Sn$_8$NiCoPd$_2$ in I4/mmm, No. 139 was studied in r²SCAN (remark: doubtful), where its ΔH$_{mix}$ relative to PdNiSn$_4$ (P4/mmm) and PdCoSn$_4$ (P4/mmm) equals 2.829 meV/atom.